We ran DFT-PBEsol on Cs2Cr3ThO12 (R32) and found that its D_calc is 3.89 g/cm³.